Task: estimate the HSE06 on r2SCAN geometries result for an O atom (bonded to 1 In and 2 Zn; 3.66 Å from the defect) at interstitial H (charge -1; as H on metal; nearest metals Zn at 1.8 Å, In at 2.0 Å, Ga at 2.8 Å, Ga at 3.1 Å and In at 3.2 Å) in amorphous-phase InGaZnO4 (remark: such values missed their lab check; a learned potential made the glass; usually not the lowest form at this charge).
Answer: nuclear quadrupole coupling constant C_Q of ¹⁷O 3.24 MHz